DFT results

At the rev-vdW-DF2 level, BeBrCl (Ima2) shows an enthalpy of mixing ΔH_mix from the Ibam end members BeCl2 and BeBr2 of 2.934 meV/atom.